r²SCAN+U gives Ca12Fe8Zr8Si3CO48 (I-4) a ρ of 4.21 g/cm^3 and an E_compound − E_competing phases of 25 meV/atom. r2SCAN meta-GGA predicts that tetragonal SrHfN2 (P4/nmm, #129) has a ρ of 7.33 g/cm^3, an E_compound − E_competing phases of -93 meV/atom and a cohesive energy of 6.05 eV/atom. r²SCAN+rVV10 gives PbSn2As2 (R-3m) a ρ of 7.51 g/cm^3, an E_compound − E_competing phases of -16 meV/atom, a cohesive energy of 3.34 eV/atom and a total DOS at the Fermi energy of 0.26 per eV per atom. r2SCAN meta-GGA predicts that trigonal CaMn2F6 (P-31m, #162) has a ρ of 3.51 g/cm^3, an E_compound − E_competing phases of 40 meV/atom and a cohesive energy of 4.84 eV/atom. r2SCAN meta-GGA predicts that monoclinic ScHfN2 (C2/m, #12) has a ρ of 9.13 g/cm^3, an E_compound − E_competing phases of -6 meV/atom, a cohesive energy of 7.11 eV/atom and a total DOS at the Fermi energy of 0.21 per eV per atom. r2SCAN meta-GGA gives orthorhombic LiIr3 (Imm2, #44) a ρ of 17.82 g/cm^3, an E_compound − E_competing phases of -43 meV/atom, a cohesive energy of 5.94 eV/atom and a total DOS at the Fermi energy of 0.66 per eV per atom. r2SCAN meta-GGA predicts that triclinic Mn6Fe7 (P-1, #2) has a ρ of 7.25 g/cm^3, an E_compound − E_competing phases of 97 meV/atom, a cohesive energy of 3.91 eV/atom and a total DOS at the Fermi energy of 0.75 per eV per atom. r²SCAN+rVV10 gives monoclinic Sr2TaN3 (C2/c, #15) a ρ of 6.29 g/cm^3, an E_compound − E_competing phases of -141 meV/atom and a cohesive energy of 5.84 eV/atom. r²SCAN+rVV10 predicts that AgC2N3 (P3121) has a ρ of 3.60 g/cm^3, an E_compound − E_competing phases of 411 meV/atom and a cohesive energy of 5.11 eV/atom. r²SCAN+rVV10 gives trigonal HoAuTeS (P3m1, #156) a ρ of 8.21 g/cm^3 and an E_compound − E_competing phases of 234 meV/atom. r²SCAN+rVV10 predicts that cubic SrCuGa (P213, #198) has a ρ of 5.26 g/cm^3, an E_compound − E_competing phases of 20 meV/atom, a cohesive energy of 3.36 eV/atom and a total DOS at the Fermi energy of 0.24 per eV per atom. r2SCAN meta-GGA gives Li3Cu8 (P-1) a ρ of 6.78 g/cm^3, an E_compound − E_competing phases of 24 meV/atom, a cohesive energy of 3.27 eV/atom and a total DOS at the Fermi energy of 0.27 per eV per atom. r2SCAN meta-GGA predicts that hexagonal Zr5Sn3Se (P63/mcm, #193) has a ρ of 7.60 g/cm^3, an E_compound − E_competing phases of -38 meV/atom, a cohesive energy of 5.41 eV/atom and a total DOS at the Fermi energy of 0.36 per eV per atom. r2SCAN meta-GGA gives triclinic AgSi29N40 (P1, #1) a ρ of 3.34 g/cm^3, an E_compound − E_competing phases of 108 meV/atom and a cohesive energy of 5.84 eV/atom. DFT (PBEsol) predicts that NaTa3N5 (Cmcm) has a ρ of 10.09 g/cm^3, an E_compound − E_competing phases of 51 meV/atom and a total DOS at the Fermi energy of 0.27 per eV per atom. r2SCAN meta-GGA predicts that monoclinic Hf5ZrN5 (C2/m, #12) has a ρ of 12.53 g/cm^3, an E_compound − E_competing phases of 49 meV/atom, a cohesive energy of 7.33 eV/atom and a total DOS at the Fermi energy of 0.30 per eV per atom. r2SCAN meta-GGA predicts that Ca7Al3N2 (Cmmm) has a ρ of 2.26 g/cm^3, an E_compound − E_competing phases of 27 meV/atom, a cohesive energy of 3.50 eV/atom and a total DOS at the Fermi energy of 0.46 per eV per atom. r2SCAN meta-GGA predicts that orthorhombic NbVO5 (Pnma, #62) has a ρ of 3.22 g/cm^3, an E_compound − E_competing phases of -35 meV/atom and a cohesive energy of 6.33 eV/atom. r2SCAN meta-GGA gives orthorhombic Hf5Ge2Si2 (Cmce, #64) a ρ of 10.91 g/cm^3, an E_compound − E_competing phases of 19 meV/atom, a cohesive energy of 6.22 eV/atom and a total DOS at the Fermi energy of 0.58 per eV per atom. Experimentally, NbCoSb (F-43m) has a density of 8.853 g/cm³ (half-Heusler, polycrystal, from lattice constant, hot pressed at 1000 C, X-ray density). r2SCAN meta-GGA gives half-Heusler NbCoSb (F-43m, #216) a ρ of 8.64 g/cm^3, an E_compound − E_competing phases of 159 meV/atom, a cohesive energy of 4.76 eV/atom and a total DOS at the Fermi energy of 1.14 per eV per atom. r2SCAN meta-GGA gives tetragonal Ti3Pd12Hg (P4/mmm, #123) a ρ of 11.12 g/cm^3, an E_compound − E_competing phases of -5 meV/atom, a cohesive energy of 4.55 eV/atom and a total DOS at the Fermi energy of 0.31 per eV per atom. Experimentally, Zr3N4 (I-43d) has a density of 7.15 g/cm³ (cubic (c-Zr3N4)). r2SCAN meta-GGA gives c-Zr3N4 (I-43d) a ρ of 7.04 g/cm^3, an E_compound − E_competing phases of 61 meV/atom and a cohesive energy of 6.92 eV/atom. r²SCAN+U predicts that tetragonal GeVO4 (I41md, #109) has a ρ of 5.43 g/cm^3 and an E_compound − E_competing phases of -3 meV/atom. r2SCAN meta-GGA gives hexagonal Al2C (P63/mmc, #194) a ρ of 2.79 g/cm^3, an E_compound − E_competing phases of 99 meV/atom and a cohesive energy of 5.01 eV/atom.